{"compound": "amorphous InGaZnO4 of low density (4.75 g/cm³)", "system": "Ga atom (bonded to 4 O at 1.83 to 1.85 Å), defect-free, quenched sample 2", "method": "r2SCAN with semicore states", "remark": "such values missed their lab check; a learned potential made the glass", "quadrupole coupling C_Q of ⁷¹Ga [MHz]": -12.2}